WIr3 (Pmmn), interstitial H | r²SCAN | H–host binding energy for a single guest atom: -0.93 eV | V(host + one H atom) − V(host): 2.7 Å³ | change in total magnetic moment of the cell on adding one H atom: 0.00 Bohr magnetons
majindeite (Mg₂Mo₃O₈), H at an interstitial site | r2SCAN+U | H–host binding energy for a single guest atom: 0.09 eV | V(host + one H atom) − V(host): 4.0 Å³ | change in total magnetic moment of the cell on adding one H atom: 1 Bohr magnetons
Ta3CrC4 (Pm-3m), interstitial H | r²SCAN (remark: in a cell of 16 atoms) | H–host binding energy for a single guest atom: -1.74 eV | V(host + one H atom) − V(host): 3.0 Å³
skutterudite cobalt triarsenide, H at an interstitial site | r²SCAN | H–host binding energy for a single guest atom: -0.95 eV | V(host + one H atom) − V(host): 5.7 Å³ | change in total magnetic moment of the cell on adding one H atom: 0.94 Bohr magnetons